Calculated properties

Formula; Space group; Case; Method; Work function φ [eV]
orthorhombic NiPdCo3(001) slab; Cmcm, orthorhombic; 6.0 Å film; r²SCAN; 4.80